DFT results

DFT-HSE06 run on Sr2WO5 [C2/c] finished: shortest distance from W to its first shell of neighbours = 1.889 Å, longest distance from W to its first shell of neighbours = 1.950 Å
DFT-r2SCAN run on Bi2WO6 [Aea2], under an applied pressure of 8 GPa (remark: doubtful: two programs disagree under PBEsol) finished: shortest distance from W to its first shell of neighbours = 1.798 Å